Task: estimate the PBEsol result for Rb2TiCl2I4 in C2/m (remark: without LO-TO splitting).
Answer: ω$_{max}$(Γ) 349 cm⁻¹